compound & system & theory & remark & bond distance of the new H-O bond in the final state [Å] \\
\hline
methylated amorphous SiO$_2$ as a model for SiOCH, with 2.8 Si–CH$_3$ nm⁻² and 1.4 OH nm⁻² & reaction C3H9Si* + H2O → C3H10OSi + H* at a full inhibitor layer of (dimethylamino)trimethylsilane (bound by SiMe3(NMe2) + H* → SiC3H9* + C2H7N; 0.7 per nm²), 1.45 nm² cell & r2SCAN+rVV10 & one patch of a glass that a learned potential made; the slab may have a lower form & 0.96 \\